Calculated properties

| formula | space group | system | functional | remark | result |
|---|---|---|---|---|---|
| unpassivated TaC(100) surface | - | etch step ClF3(g) → Cl (on 1 Ta) + 3 F (each on 1 Ta) (ClF3 breaking its Cl-F bond), 1.29 nm² cell | RPBE//r²SCAN+rVV10 | not checked against measurements | ΔE from the separated reactants to the product -11.93 eV |
| bilayer of GaSe-type GaInS2 (S-Ga-In-S from the bottom) on HfSe2 in AbC BaaB stacking | - | sites lettered from the bottom, anions in capitals, strained to a common lattice | HSE06 on r²SCAN+rVV10 geometries | not checked against measurements | calculated energy gap 1.20 eV |
| YAl | Cmcm | antisite disorder, long-range order parameter 0.75, where 1 is ordered and 0 random | r²SCAN on PBEsol geometries | even the perfect host changes shape in PBEsol, so it may not keep this structure; the lattice partly rebuilt itself on relaxing; a cell changed shape, which a film might not allow | DOS at E_F 0.79 states/(eV atom); excess energy per atom over the defect-free crystal 0.140 eV atom⁻¹ |
| the reaction CH3N(CH3)CH2CH* → CH3N(CH3)CHCH* + H* on Co/Si-terminated CoSi2(110) | - | - | optB88-vdW//rev-vdW-DF2 | not checked against measurements | surface reaction energy ΔE, each adsorbate in its own cell 0.25 eV |
| (001)-oriented tetragonal P4mm BaTiO3 sandwiched between SrO-terminated SrRuO3(001) (bottom) and Al(001) (top), with the electrodes shorted | - | 17 cation planes thick, ending in TiO2, cubic perovskite SrRuO3 and fcc Al strained to fit the film, abrupt single-domain model, polarized away from the top interface, reached by spontaneous reversal from the opposite polarity | PBEsol on r²SCAN+rVV10 geometries | not checked against measurements; an electrode reconstructed; carriers spilled into the film in r2SCAN+rVV10, so barriers and fields reflect a pinned band edge, not the interface | out-of-plane electric field in the film (negative when opposite to the polarization) 1.1 MV/cm |
| the reaction CH3C(O)2CHC(CH2)O* → CH3C(O)2CHC(CH)O* + H* on Ir(100) | - | - | harmonic transition-state theory on r²SCAN+rVV10//rev-vdW-DF2 | the same calculation in rev-vdW-DF2 missed its lab check on barriers | log10 of the forward rate constant in s⁻¹ at 200 °C 7.3; log10 of the forward rate constant in s⁻¹ at 300 °C 8.3; log10 of the forward rate constant in s⁻¹ at 400 °C 9.1; log10 of the reverse rate coefficient in s⁻¹ per surface site at 300 °C, for unit coverages of the reacting species 6.6 |
| interstitial C near the interface of Al2O3 on 4H-SiC(0001) | - | 4.4 Å into the 4H-SiC from interface 1, the Si face, (0001), of 4H-SiC against Al2O3, bonded to 1 C + 2 Si at charge +2, bonded to 1 C + 3 Si at charge -2 | HSE06 | one site in one model | net spin moment, q = +1 1 Bohr magnetons; minimum bond length at the C atom (C–C bond), charge state +1 1.309 Å; net atomic charge on the C atom from IAO population analysis, charge state +1 -0.42 e; maximum on-site spin moment from Hirshfeld partitioning, on C, charge state +1 0.32 Bohr magnetons |
| bare (-111) surface of monoclinic HfO2 | - | surface Hf atom (bonded to 6 O and H, and to C of the adsorbate; 1.5 Å below the adsorbate-free surface's top heavy atom) beside intact adsorbed ZrCp(NMe2)3, coverage 0.76 per nm² | r²SCAN ΔSCF on r²SCAN+rVV10 geometries | its lab check passed, but had no case like this; less sure for a transition metal in a compound | Hf 4f7/2 chemical shift referenced to the substrate's own Hf 4f7/2 line 0.02 eV; initial-state component of the Hf 4f7/2 binding energy shift with respect to the substrate line 0.02 eV; Hf 4f7/2 core-level shift from the substrate line (final-state part only) 0.00 eV |
| AlTi | P4/mmm | Br_i, most stable site, Br next to 2 Al and 4 Ti, host Al displaced off the lattice sites, Br taken from Br2 gas | r2SCAN | not checked against measurements; run without spin, though r2SCAN would give the crystal moments | solution energy without ZPE correction 3.93 eV; solution energy E_sol including zero-point energy 3.97 eV |
| diamond cubic Si | Fd-3m | Au on Si's site next to interstitial Cr, net spin 3 μB at charge 0 and 4 μB at charge -1 | DD-r²SCAN | - | total mass-weighted distortion ΔQ (0/-1) 1.75 amu^½ Å; largest atom displacement on changing charge state, 0/-1 0.08 Å |
| β-Si3N4(0001) with 6.0 NH2 and 6.0 NH per nm², after adding 1.3 HF per nm² | - | recoil ejection of H from the surface, kick along the outward normal to the H atom and not to its ligands, which has 1 H-F bond to the surface or its ligands and lies 1.54 Å below the highest atom, 1.50 nm² cell at 0 K | r²SCAN+rVV10 on r²SCAN geometries | not checked against measurements | ΔE for removal of neutral H to infinity (all atoms frozen) 5.44 eV |
| O vacancy complexed with 2 H near the Al2O3/Ga-terminated GaAs(001) heterointerface | - | 0.1 Å into the amorphous Al2O3 from interface 1, the upper cation-terminated (001) face of GaAs against Al2O3 | HISS | one site in one model; includes a wider rearrangement of the stack; a lower structure may be missing; the passivant doesn't stay bonded at the defect; not checked against measurements | binding energy relative to 2 atomic H (positive if bound), E_F = 0 at the GaAs VBM 4.74 eV |
| low-cristobalite SiO2 (101) facet carrying trimethylsilyloxy groups at 2.4/nm² and OH at 2.4/nm² | - | C atom (in a molecule with no bond to the surface; bonded to 2 H and 2 C) of intact adsorbed Si(nPr)(OMe)3, coverage 0.61 per nm² | HSE06 ΔSCF on r²SCAN+rVV10 geometries | its lab check passed, but had no case like this; one of several forms of this termination | BE(C 1s) relative to E_vac of the surface prior to adsorption (single-line experimental calibration) 290.25 eV |
| amorphous Ga-Zn oxide (Ga:Zn = 1:1) | - | defect-free, quenched sample 4 | r²SCAN ΔSCF | such values missed their lab check; a learned potential made the glass | Δ[E_B(O 1s) − E_B(Ga 2p)] (mean binding energies, relative to crystalline β-Ga2O3) -0.09 eV; change in mean BE(O 1s) − mean BE(Zn 2p) vs. crystalline ZnO -0.14 eV |
| amorphous indium gallium oxide with an atomic In:Ga ratio of 1:5 | - | In atom (neighbours O at 2.01, 2.13, 2.14, 2.16 and 2.23 Å; nearest metal In at 3.15 Å), defect-free, quenched sample 5 | r²SCAN ΔSCF | not checked against measurements; a learned potential made the glass | In 3d core-level shift (CLS) from the mean In binding energy in the pristine film 0.10 eV |
| fluorinated anatase TiO2(001), with 4.7 terminal F per nm² | - | recoil ejection of O from the surface, kick along the outward normal to the O atom, which has 3 O-Ti bonds to the surface and lies 1.90 Å below the highest atom, 1.28 nm² cell at 0 K | PBEsol on r²SCAN geometries | not checked against measurements | ΔE for removal of neutral O to infinity (all atoms frozen) 8.94 eV |